DFT results

SnFe$_{8}$ (I4/mmm, no. 139), (101) surface plane, 12.9 Å slab by r²SCAN -> density of states within about 0.2 eV of the Fermi energy 0.741 states/eV per atom, near-E$_{F}$ spin polarization -52.58 %, largest atomic spin magnetic moment 3.098 Bohr magnetons
NbZr$_{3}$HfN$_{5}$ (I4mm, no. 107), (110) surface plane, 4.5 Å slab by optPBE-vdW -> density of states within about 0.2 eV of the Fermi energy 0.506 states/eV per atom
Au$_{4}$PdSc, (010) film, approximately 9 Å thick, indexed in the unit cell of the ordered structure by HSE -> density of states within about 0.2 eV of the Fermi energy 0.408 states/eV per atom
LaMg$_{8}$Sb$_{6}$ (R-3, no. 148), (11-20) surface plane, 8.1 Å slab by r²SCAN+SOC -> density of states within about 0.2 eV of the Fermi energy 0.305 states/eV per atom
Ti$_{2}$SbTe$_{2}$ (R-3m, no. 166), sheet, 2L by HSE06+D3(BJ) -> density of states within about 0.2 eV of the Fermi energy 0.428 states/eV per atom
PdAu8, (110) film, about 12 Å thick ({100} on the underlying cubic axes), with Pt for the outermost Au by SOGGA -> density of states within about 0.2 eV of the Fermi energy 1.187 states/eV per atom
RuBiAs (P21/c), (010) surface, 9.7 Å film by r²SCAN -> density of states within about 0.2 eV of the Fermi energy 0.420 states/eV per atom
Ni$_{4}$YP$_{2}$ (P4$_{2}$/mnm, no. 136), (001) surface plane, 3.6 Å slab by r²SCAN -> density of states within about 0.2 eV of the Fermi energy 0.854 states/eV per atom